Simulation summary

crystal; symmetry; method; remark; result
CsRb5O2; Amm2; hybrid DFT (HSE06); -; calculated band-gap energy 0.00 eV
Sr2Pt3CuSb4; P-4m2; DFT (r2SCAN); -; "absorption cross section per unit volume of a small sphere in water from 400 to 700 nm 22 μm²/μm³; absorption cross section per unit volume of a small sphere in water from 700 to 1350 nm 7.5 μm²/μm³"
C18H6Mn3O12; P2_1/c; hybrid DFT (HSE06); -; calculated band-gap energy 3.09 eV
Ta4VSi3; I4/mcm; DFT (r2SCAN); -; formation energy -0.65 eV atom⁻¹
RuTeSe; P2_1/c; DFT (r2SCAN); -; "nearest-neighbour bond length d(Ru–Se) 2.51 Å; nearest-neighbour bond length d(Ru–Te) 2.59 Å"
ScMg2SnC; P4/mmm; DFT (r2SCAN); -; "Bader partial charge averaged over Sc sites 1.59 e; Bader partial charge averaged over Mg sites 1.61 e; Bader partial charge averaged over Sn sites -2.12 e; Bader partial charge averaged over C sites -2.68 e"
TaFe4Rh; F-43m; DFT (r2SCAN); -; formation energy -0.11 eV atom⁻¹
ScPd2; Pnma; DFT (r2SCAN); -; "average atomic basin volume of scandium from Bader analysis 10.1 Å³; average atomic basin volume of palladium from Bader analysis 19.5 Å³"
Y4SiPS2; P2/m; DFT (r2SCAN); -; density of states at the Fermi energy 0.21 per eV per atom
Sc4AsS4; I4/m; DFT (r2SCAN); metallic, and in good metals electrons carry most of the heat; "electronic part of the thermal conductivity at 300 K derived from the electrical resistivity via the W–F law 20 W/mK; bulk-to-shear modulus ratio 1.49; longitudinal wave velocity 6.56 km s⁻¹; shear wave velocity 3.91 km s⁻¹; average sound velocity 4.32 km s⁻¹; Debye temperature (Θ_D) 472 K; κ_ph,min 1.1 W/mK"
Ca3CoO6; C2; r2SCAN+U; -; "electron effective mass m_e* along the b direction 5.2 m0; m_e* (9° from [100]) 21 m0; electron effective mass in a direction tilted 9 degrees from the perpendicular to the ab plane 38 m0"
CsPbSeF; R-3m; r2SCAN+rVV10; -; "energy above the convex hull 90 meV atom⁻¹; cohesive energy per atom 3.57 eV atom⁻¹; density 5.80 g/cm3; formation energy per atom including spin-orbit coupling -1.652 eV atom⁻¹"